Computed values

Mg$_{2}$TeSe (P3m1), native Te interstitial (Te$_{i}$)
functional: r2SCAN+rVV10 with HSE06 band edges
unpaired-electron count n$_{unp}$ at a net charge of +2: 0.00
unpaired-electron count n$_{unp}$ at a net charge of +1: 1
unpaired-electron count n$_{unp}$ at a net charge of 0: 0.00
unpaired-electron count n$_{unp}$ at a net charge of -2: 0.00

MgCd$_{2}$Te$_{3}$ (Cc), missing Cd atom (v$_{Cd}$), 4a (0.0, 0.25, 0.5)
functional: r2SCAN+rVV10 with HSE06 band edges
remark: further charges may be stable
zero-phonon energy for electron capture at a centre of charge -1: 1.15 eV
E$_{rel}$ (e⁻ capture at q = -1): 0.28 eV
mean phonon energy E$_{ph}$ for capture of an electron by the -1 charge state: 16 meV
lower-bound Huang-Rhys factor for capture of an electron by the defect with charge -1: 17.3
classical barrier for electron capture by multiphonon emission at a center of charge -1: 0.68 eV
emission maximum assuming radiative electron capture by a center of charge -1: 0.87 eV